First-principles data

When a neutral missing nickel atom (VNi) (12-fold site) in C1 Ni6 Zn2 (P4/mmm) (36 atoms per supercell) is calculated with GGA-PBEsol (remark: doubtful: the average over energy may be far from the value at the Fermi level itself, and can even change the other way), the N(E) within ~0.4 eV of EF is 0.655 states/eV per atom.
When the Fe3 Pd2 Pt1(110) surface (Pmmm) (8.7 Å thick layer) is calculated with HSE, the work function is 4.6 eV.
We ran HSE on a neutral F interstitial in Ba4SrTe5 (R-3m) (30-atom cell, from the pure elements) (remark: doubtful: it includes the strain energy of another functional's geometry) and found that its formation enthalpy is -2.4 eV.
When HfTa2WSi2 (Fmm2) is calculated with r²SCAN, the unit-cell edge length a is 5.063 Å, the b-axis lattice constant is 8.751 Å and the lattice parameter c is 8.728 Å.